Simulation summary

formula & symmetry & method & remark & net moment [μB per atom] \\
\hline
L12 Ni₃Ti & - & r²SCAN & - & 0.0 \\
AlO₄W & #12 & r²SCAN & - & 0.0 \\
Ta2Si & I4/mcm & r²SCAN & - & 0.0 \\
Al₂C₃Nb₄Zr & #166 & r²SCAN & - & 0.0 \\
B₂Co₇Fe₈ & #127 & r²SCAN & - & 2.1 \\
ThCr2Si2-type Co₂LaSi₂ & #139 & r²SCAN & - & 0.0 \\
TiIr5Si & P4/mmm & r²SCAN & - & 0.0 \\
Ca₃Hf₃MgO₁₂Zr & #76 & r²SCAN & - & 0.0 \\
Hf₂RuZn & #225 & r²SCAN & - & 0.0 \\
olivine-type Ca₂S₄Sn & - & r²SCAN & - & 0.0 \\
Zr3BeB5 & Cmcm & r²SCAN & - & 0.0 \\
CN₂Ta₆ & #149 & r2SCAN+rVV10 & - & 0.0 \\
BeO₇Si₂Sr₂ & #136 & r²SCAN & - & 0.0 \\
C₃Y₂ & #220 & r²SCAN & - & 0.0 \\
Hg₂OZr₆ & #225 & r²SCAN & - & 0.0 \\
In2BrCl & Pmc21 & r2SCAN+rVV10 & - & 0.0 \\
Mg8TeS7 & F-43m & r²SCAN & - & 0.0 \\
Ge₉LiRb₃ & #75 & r²SCAN & - & 0.0 \\
CuNa₃O₁₂Sb₂Ta₂ & #86 & r²SCAN & - & 0.0 \\
Ta4CN & P21/c & r2SCAN+rVV10 & - & 0.0 \\
HfIn₂Rh₂Ru & #156 & r²SCAN & - & 0.0 \\
Ga₃NTa₅ & #193 & r²SCAN & - & 0.0 \\
BeP₂Zn₂ & #122 & r²SCAN & - & 0.0 \\
B₁₃C₂Li & #74 & rev-vdW-DF2 & - & 0.0 \\
4H-SZn & - & r²SCAN & - & 0.0 \\
Ca₄Pb₃Sn & #123 & GGA-PBEsol & - & 0.0 \\
Ba₂O₆PbTi & #225 & r²SCAN & - & 0.0 \\
ZnCr3O4 & Cm & r²SCAN & - & 0.0 \\
BeCa₂N₂ & #139 & r²SCAN & - & 0.0 \\
HfTi2Ta3 & P3m1 & r²SCAN & - & 0.0 \\
Si₃Ti₅ & #193 & r²SCAN & - & 0.0 \\
Al₃NdPt & #107 & GGA-PBEsol & 4f moments left out & 0.0 \\